r2SCAN+rVV10//rev-vdW-DF2 gives the surface dissociation step SiHF$_2$* + * → SiHF* + F* on Co/Si-terminated CoSi$_2$(110) (remark: the same calculation in rev-vdW-DF2 missed its lab check) an activation barrier from the adsorbed reactant of 0.77 eV.
rev-vdW-DF2 gives the MoSi$_2$(110) surface step SiBrI$_2$(a) → SiI$_2$(a) + Br(a) (tetragonal phase, Mo/Si-terminated) (remark: this method missed its lab check) an activation barrier from the adsorbed reactant of 0.31 eV.
optB88-vdW//rev-vdW-DF2 gives the reaction Al(CH3CH(CH2)CH3)2(Cp)* → Al(CH3CH(CH2)CH3)2* + (Cp)* on Al/Cu-terminated η2-CuAl(001) (axes b < c < a) (remark: the same calculation in rev-vdW-DF2 missed its lab check; an adsorbate's ring lies on the surface, and has nearly left its metal) an activation barrier from the adsorbed reactant of 0.30 eV.
rev-vdW-DF2 predicts that the reaction Ni(acac)2* → Ni(CH3C(O)CHC(CH2)O)(acac)* + H* on Ni/Si-terminated NiSi(111) precovered with 2.6 N(CH3)2 per nm² (1.54 nm² cell, acac: acetylacetonate) (remark: this method missed its lab check on clean surfaces' barriers; the layer rearranges into a higher form than its reference, and a lower one may exist; an adsorbed state may be short-lived; a lower path, on which other bonds change too, may exist; only an estimate, as no saddle converged) has an activation barrier from the adsorbed reactant of 1.50 eV.